DFT results

1. Ti₄Co₃IrAs₄ (P4̄3m, #215): GGA-PBEsol polycrystalline transverse sound velocity 3.286 km/s, elastic Debye temperature θD 443.9 K
2. La₂SeSTe₄, atomically thin sheet: r²SCAN near-Fermi-level density of states (DOS, window half-width ≈ 0.4 eV) 0.166 states/eV per atom
3. Sn3Ge4C (P3m1), neutral Sn vacancy (site 1 of 3), 32-atom cell: HSE12s near-Fermi-level density of states (DOS, window half-width ≈ 0.4 eV) 0.164 states/eV per atom
4. 15R-SiC (R3m), Sn substituting for Si (site 3 of 5), 1 in 20: GGA-PBEsol substitution energy 3.1 eV